interstitial O near the interface of SiO2 on Si0.5Ge0.5(001) strained to Si, 3.7 Å into the amorphous SiO2 from interface 2, bonded to 1 O + 1 Si at charge 0, bonded to 2 Si at charge -2 | HISS (remark: one site in one model; one charge is only metastable; its depth differs with its charge; the same calculation in HSE06 missed its lab check) | (0/-1) charge transition level above the VBM of Si0.5Ge0.5 -0.24 eV